HSE06 hybrid DFT predicts that orthorhombic ordered GaSn<sub>0.5</sub>Ge<sub>0.5</sub>S<sub>3</sub> [Fdd2] has a calculated lowest direct bandgap of 2.19 eV, a bandgap calculated with spin–orbit coupling (SOC) of 2.19 eV and a calculated direct gap E<sub>g</sub>,dir with spin-orbit coupling included of 2.19 eV.

r²SCAN+rVV10 shifted to the HSE06 gap predicts that Gd(C2O4)Cl·3H2O [P21/c] has a long-wavelength refractive index of 1.65, an electronic contribution to the dielectric constant of 2.71, a refractive index at 589 nm of 1.67, a birefringence in the long-wavelength limit of 0.050, a double refraction for 589 nm light of 0.053 and a constringence of 52.

r2SCAN meta-GGA gives tetragonal Sc<sub>5</sub>AlSb<sub>2</sub> [I4/mcm] a formation energy per atom of -0.8 eV per atom.

r2SCAN meta-GGA gives rhombohedral CaBiO<sub>3</sub> [R3] an energy spacing of the two uppermost valence bands of 1.36 eV.

HSE06 hybrid DFT predicts that BaLa2CrO5 [Immm] has a calculated lowest direct bandgap of 1.28 eV.

r²SCAN+U gives SrCu2(BO3)2 [I-42m] a mean Cu spin moment together with the spin it induces in its surroundings of 1 μ_B.

r2SCAN meta-GGA gives tetragonal FePd<sub>2</sub>Zn [P4/mmm] an electric field gradient (EFG) V<sub>zz</sub> at zinc nuclei of -1.71 ×10²¹ V/m², an asymmetry parameter of the electric field gradient at Zn of 0.00, a magnitude of the Zn quadrupole coupling constant of 5.05 MHz and a highest nuclear quadrupole resonance frequency of zinc of 1.52 MHz.

r2SCAN meta-GGA gives the 121Sb nuclear gamma resonance (NGR) spectrum of perovskite Mn<sub>2</sub>FeSbO<sub>6</sub> a Sb IS vs. InSb of 7.81 mm/s, a Mössbauer quadrupole coupling of antimony of -0.96 mm/s and an electric field gradient (EFG) V<sub>zz</sub> at antimony nuclei of 2.20 ×10²¹ V/m².

r2SCAN meta-GGA gives orthorhombic Sr<sub>3</sub>Cu<sub>4</sub>Ge<sub>4</sub> [Immm] a 3d orbital population per Cu atom (occupied states) of 9.7, a band center ε_3d − E<sub>F</sub> of occupied Cu states of -3.11 eV, a 4s orbital population per Ge atom (occupied states) of 1.6, a band center ε_4s − E<sub>F</sub> of occupied Ge states of -8.46 eV, a 4p orbital population per Ge atom (occupied states) of 3.6 and a band center ε_4p − E<sub>F</sub> of occupied Ge states of -2.36 eV.

r2SCAN meta-GGA predicts that orthorhombic In<sub>2</sub>SnTeO<sub>8</sub> [Cmmm] has a bulk modulus of 180 GPa.

r2SCAN meta-GGA gives tetragonal Y<sub>2</sub>Au<sub>2</sub>Pb [P4<sub>2</sub>/mnm] a N(E<sub>F</sub>) of 0.28 per eV per atom.

r2SCAN meta-GGA predicts that BiSc4TeSe2 [P2/m] has an unscreened Drude plasma frequency ħω_p of 3.28 eV, a minimum Drude plasma frequency over polarization directions of 2.46 eV, an energy of the lowest plasmon mode of 17.06 eV, a percentage of solar radiation absorbed by an opaque slab of 54 %, a daylight transmittance of a 10 nm film of 46 % and a hyperbolic spectral bandwidth Δ(ħω) of 0.34 eV.

r2SCAN meta-GGA predicts that tetragonal YbFe<sub>4</sub>Ge<sub>2</sub> [P4<sub>2</sub>/mnm] has a magnetization of 1.12 T and a spin polarization at the Fermi level of -40 %.

r²SCAN+rVV10 shifted to the HSE06 gap gives Ba4Au2AsP [P2/m] a calculated absorption threshold measured from the band-gap energy of 0.08 eV, an absorption threshold for vertical transitions at α = 10 μm⁻¹ of 1.74 eV, an absorption coefficient at 589 nm from direct transitions of 27 per μm and an ideal solar cell efficiency for a 0.5 μm thick absorber with direct absorption only of 30.1 %.

r²SCAN+rVV10 predicts that orthorhombic Ba<sub>3</sub>Ta<sub>2</sub>S<sub>7</sub> [Cmmm] has a R at λ = 450 nm of 30 %, a R at λ = 550 nm of 24 %, a R at λ = 633 nm of 21 % and a R at λ = 650 nm of 20 %.

r²SCAN + spin-orbit coupling gives Tl2CdBr3F [Immm] a VB spin splitting of 0.00 meV, a linear-in-k valence-band spin-splitting parameter of 0.00 eV Å, a spin-splitting energy ΔE (CB) of 0.00 meV and a spin-splitting strength α in the conduction band of 0.00 eV Å.